Computed values

Within a mean-field microkinetic model on r2SCAN+rVV10//rev-vdW-DF2 (worse than guessing on published processes), thermal ALD of ruthenium films on Ru(10-15) from the amidinate precursor Ru(Me-amd)2(CO)2 with NH3 as the second reactant (doses: 10 Pa for 2 s then 100 Pa for 10 s, with 5 s purges, Me-amd: N,N'-dimethylacetamidinate) (remark: this model missed its lab check; every site acts as a step edge in the model; the precursor already loosens a ligand as it lands; the model has no sink for the precursor's carbon, so any that stays limits growth; no growth of Ru, with solid C favoured; that may be false, as this functional puts deposition too far uphill; not yet steady) is found to have a net per-cycle Ru growth at 100 °C of 0.034 atoms/nm².